Calculated properties

Q: What does r2SCAN give for an In atom (with a share of the trapped electrons; neighbours O at 2.06, 2.20, 2.25 and 2.38 Å; nearest metal In at 2.92 Å; 1.62 Å from the defect) at an O vacancy with one H 4.1 Å away (charge -1; as H on metal; the missing O was bonded to 3 In and 1 Ga; the metals nearest to the vacant site are In at 1.6 Å, In at 1.7 Å, In at 2.5 Å, In at 3.3 Å and In at 3.4 Å) in non-crystalline In–Ga–Zn oxide with [In]:[Ga]:[Zn] = 4:1:1 (remark: such values missed their lab check, which had only other elements; a learned potential made the glass; it may ionize in a larger cell; metals trap two of the electrons, and in HSE06 such forms are almost never as stable as charge +1)?
A: The quadrupole coupling C_Q of ¹¹⁵In is -265 MHz and the field-gradient asymmetry η is 0.35.

Task: estimate the binary-encounter-Bethe (BEB) theory on G0W0 levels//ωB97X-D3(BJ) result for gaseous Rh(N2) (name: (dinitrogen)rhodium) (remark: not checked against measurements).
Answer: total electron-impact ionization cross section at 8 eV 0.126 Å², total electron-impact ionization cross section at 10 eV 1.12 Å², total electron-impact ionization cross section at 12 eV 2.25 Å², total electron-impact ionization cross section at 15 eV 3.66 Å², total electron-impact ionization cross section at 20 eV 5.78 Å² and total electron-impact ionization cross section at 30 eV 8.61 Å²

Task: estimate the r²SCAN ΔSCF on r²SCAN+rVV10 geometries result for an F atom (in F3S, which has no bond to the surface; bonded to S; F-S 1.68 Å) of reacted SF6 (split into F3S (with no bond to the surface) and 3 × F (on Al)) on clean Al(111) (adsorbate coverage of 0.91 per nm²) (remark: not checked against measurements; other products may be lower; a charge-transfer final state, so the main line may lie higher).
Answer: core-level F 1s binding-energy shift (relative to F bonded to S in gaseous SF6, after adding the adsorbate-free surface's work function) -6.76 eV and final-state (screening) part of the F 1s shift (relative to F bonded to S in gaseous SF6, after adding the adsorbate-free surface's work function) -4.40 eV

Q: What does PBEsol ΔSCF on HSE06 geometries give for a Si atom (bonded to 3 Si at 2.33 to 2.34 Å and 1 Ge at 2.37 Å; 2.6 Å from the defect's centre; 8.9 Å into the Si0.75Ge0.25 from the interface) at interstitial H (charge -1; 8.9 Å into the Si0.75Ge0.25 from the interface) in a stack of SiO2/Si0.75Ge0.25(001) strained to Si (remark: atoms' shifts narrowly missed their lab check; one small model of the interface; the alloy is an ordered stand-in; the frozen core made Si's shifts 12% too large in test molecules)?
A: The core-level Si 2p binding-energy shift (relative to the mean line inside the Si0.75Ge0.25 without the defect) is -0.44 eV, the initial-state part of the Si 2p shift (relative to the mean line inside the Si0.75Ge0.25 without the defect) is -0.41 eV and the final-state (screening) part of the Si 2p shift (relative to the mean line inside the Si0.75Ge0.25 without the defect) is -0.03 eV.

Task: estimate the rev-vdW-DF2//r²SCAN+rVV10 result for the ligand transfer F* + TiCl4 → Cl* + TiFCl3, which hands Cl to a top Sc atom (originally bonded to 5 F) on ScF3(100) slab at its fivefold-coordinated site (1.62 nm² slab cell) (remark: not checked against measurements).
Answer: adsorption energy before reaction (negative if bound) -1.23 eV, reaction energy (from the separated reactants to the separated products) -0.07 eV, reaction energy (from the separated reactants to the adsorbed products, before desorption) -0.63 eV and desorption energy of the gaseous product 0.56 eV

Task: estimate the PBEsol on r²SCAN geometries result for Cu dissolved in RuSi (#221) (chemical-potential range limited by precipitation of the pure elements or by vacancies forming spontaneously, without other compounds as competing phases) (remark: the same calculation in r2SCAN missed its lab check; may not be converged with the cell's size; this route is in doubt).
Answer: equilibrium activation energy of diffusion by Si vacancies, from its most stable site (Ru-rich) 2.54 eV and equilibrium activation energy of diffusion by Si vacancies, from its most stable site (Si-rich) 3.46 eV

Q: What does optB88-vdW//rev-vdW-DF2 give for the reaction NiCp(NO)* → Ni(NO)* + (Cp)* on Ni/Si-terminated NiSi(111) precovered with 2.6 Si per nm² (slab cell with a surface area of 1.16 nm²) (remark: the same calculation in rev-vdW-DF2 missed its lab check on clean surfaces' barriers; an adsorbed state may be short-lived; the path may rise further; only an estimate, as no saddle converged)?
A: The activation barrier from the adsorbed reactant is 0.94 eV.

Q: What does PBEsol ΔSCF on r²SCAN geometries give for the carbon-carbon pair (C_N–C_N) in sinoite (Si2N2O) (charge +2, atom: C with 1 C at 1.42 Å and 3 Si at 1.88 to 1.94 Å, part of the defect) (remark: such values missed their lab check; less sure, as charge may have moved towards the hole)?
A: The core-level C 1s binding-energy shift (relative to C on N's site at charge -1) is 5.08 eV.